| Compound | Space group | Functional | Remark | ΔEf [eV atom⁻¹] |
|---|---|---|---|---|
| monoclinic BaS₆ | C2/c, #15 | MACE-MPA-0 (machine-learned potential) | - | -0.52 |
| orthorhombic BaIr | Pnma, #62 | r²SCAN | doubtful | -0.31 |